Simulation summary

crystal; space group; theory; shear modulus [GPa]; Young's modulus [GPa]; Poisson ratio; density [g/cm³]; hydrostatic bulk modulus [GPa]; universal anisotropy index; experiment
monoclinic CsCl4; P21/c; r2SCAN+rVV10; 5.2; 13.6; 0.32; 2.95; 12.1; 2.5; -
hexagonal ScBi; P63/mmc; r2SCAN+rVV10; 39.4; 98.4; 0.25; 7.73; 64.9; 0.58; -
triclinic LiSrAl3N4; P-1; DFT-r2SCAN; 98.6; 239; 0.21; 3.72; 139; 0.08; density 3.67 g/cm³ (Eu2+-activated phosphor)
antiperovskite Sm3TlC; -; DFT-r2SCAN; 57.3; 137; 0.19; 8.66; 74.0; 0.02; -
monoclinic AuSbSe3; C2/m; r2SCAN+rVV10; 13.3; 34.2; 0.29; 6.85; 24.3; 3.4; -
orthorhombic Ca4PtZn3; Pmm2; DFT-r2SCAN; 18.9; 49.0; 0.30; 4.54; 39.8; 0.43; -
tetragonal Zr2Pt9Al; P4/mmm; DFT-r2SCAN; 98.9; 261; 0.32; 17.3; 242; 0.43; -
O3-LiTiS2; -; DFT-r2SCAN; 46.1; 112; 0.22; 3.04; 65.2; 0.39; -